Calculated properties

HSE06 gives F on the Te site in tellurantimony (antimony telluride) (3a site, 6-fold coordinated by Sb, average neighbour distance 3.16 Å, with elemental reservoirs) (remark: an unsure finite-size correction; not checked against measurements) a formation energy with Fermi level in mid gap of -1.87 eV, a most stable charge with Fermi level in mid gap of 1 e, a formation energy with Fermi level at valence band top (charge +1) of -2.08 eV and a formation energy with Fermi level at valence band top (charge -1) of -1.61 eV.

rev-vdW-DF2 with HSE06 band edges predicts that As on Si's site in FeSi-type RuSi (P213) (with the pure elements as reservoirs) (remark: an unsure finite-size correction; not checked against measurements) has a formation energy with Fermi level in mid gap of 1.25 eV and a most stable charge with Fermi level in mid gap of 1 e.

HSE06 gives a substitutional Al impurity in diamond cubic silicon (μi = μi(pure element) for every species) (remark: not checked against measurements) a formation energy with Fermi level in mid gap of 0.82 eV, a most stable charge with Fermi level in mid gap of -1 e, a formation energy with Fermi level at valence band top (charge 0) of 1.19 eV and a formation energy with Fermi level at valence band top (charge -1) of 1.39 eV.

rev-vdW-DF2 with HSE06 band edges gives Ti on the C site in 3C-silicon carbide (F-43m, no. 216) (μi = μi(pure element) for every species) (remark: not checked against measurements) a formation energy with Fermi level in mid gap of 5.62 eV and a most stable charge with Fermi level in mid gap of 2 e.